GGA-PBEsol predicts that O-deficient, Lu-doped monoclinic Hf₀.₅Zr₀.₅O₂ (P21/c), 18.8% of cation sites holding Lu and 4.69% of O sites empty for charge neutrality (fully relaxed, single Hf₁₃Zr₁₃Lu₆O₆₁ SQS) (remark: not checked against measurements) has an ε∞ (mean) of 4.89. HSE06 hybrid DFT gives tetragonal (P42/nmc) HfO2 with Nb on 12.5% of the cation sites and N on 6.25% of the anion sites (stress-free, one quasi-random Hf28Nb4O60N4 cell) (remark: not checked against measurements; the tetragonal cell is distorted, and is tetragonal only on average) an ε∞ (mean) of 4.76. r2SCAN meta-GGA gives Gd-doped, O-deficient tetragonal HfO₂ (P42/nmc) with Gd on 12.5% of cation sites and compensating vacancies on 3.12% of O sites (in-plane lattice fixed to the polar phase's (001) plane at 0% biaxial strain, most stable orientation of this phase, one Hf₂₈Gd₄O₆₂ special quasirandom structure) (remark: not checked against measurements; the tetragonal cell is distorted, and is tetragonal only on average) an ε∞ (mean) of 4.56. GGA-PBEsol gives Nb-doped monoclinic ZrO₂ (P21/c) with 12.5% of cation sites doped and charge-compensating cation vacancies on 3.12% of cation sites (fully relaxed, single Zr₂₇Nb₄O₆₄ SQS) (remark: not checked against measurements) an ε∞ (mean) of 5.45. GGA-PBEsol predicts that polar orthorhombic (Pca21) ZrO2 with Bi on 12.5% of the cation sites and compensating vacancies on 3.12% of the O sites (stress-free, one quasi-random Zr28Bi4O62 cell) (remark: not checked against measurements) has an ε∞ (mean) of 5.70.